Computed values

According to DFT (PBE), GeSiS₂O₂ (space group No. 5) has an electron effective mass of 0.82 m_e.
According to DFT (LDA), ordered Sc₀.₆In₀.₄N (space group No. 166) has an electron effective mass of 0.60 m_e.
According to rev-vdW-DF2, a 2D sheet of HfSSe (space group No. 10) (1-layer slab) has an electron effective mass of 0.32 m_e.
According to DFT (PBE), Ca2Cd2SbAsI2 (space group Fmm2) has an electron effective mass of 0.23 m_e.
At the DFT (PBEsol) level, Th4O4SeS3 (space group I4mm) shows an electron effective mass of 0.46 m_e.
According to PBE+D3(BJ), a 2D sheet of PbFCl-type SrFI (2 layers thick) has an electron effective mass of 0.36 m_e.
At the DFT (PBE) level, ordered Sr₀.₅Ca₀.₅Cl₂ (space group No. 166) (remark: doubtful) shows an electron effective mass of 0.85 m_e.
According to rVV10, a 2D sheet of AuI (space group No. 138) (1-layer slab) has an electron effective mass of 1.39 m_e.
At the DFT (LDA) level, Mg₃H₂Cl₄ (space group No. 139) shows an electron effective mass of 0.63 m_e.
According to r²SCAN+D3(BJ), a 2D sheet of TiSn₂S₆ (space group No. 12) (2 layers thick) has an electron effective mass of 1.04 m_e.
According to optB88-vdW, Bi₂Sc₂S₃Te₃ (space group No. 8) has an electron effective mass of 0.43 m_e.
At the DFT (LDA) level, a 2D sheet of ordered W₀.₅Mo₀.₅Se₂ (space group No. 51) (1-layer slab) shows an electron effective mass of 0.51 m_e.